Ni$_{6}$AlSe$_{2}$ (nickel aluminum selenide) (space group #107); PET-OMat-S (machine-learned potential); cell volume per atom: 13 Å3/atom
Zr2NbMo3 (space group R-3m); PET-MAD-S 1.6 (machine-learned potential) (remark: without LO-TO splitting); ω$_{max}$(Γ): 302 cm⁻¹
NbSi$_{3}$C$_{4}$ (space group #160); SevenNet-l3i5 (machine-learned potential); bulk modulus B$_{0}$: 188 GPa
MnWC$_{2}$ (manganese tungsten carbide) (space group #194), in the MnWN$_{2}$ lattice; DFT (r2SCAN); magnetization M: 0.8 μB per atom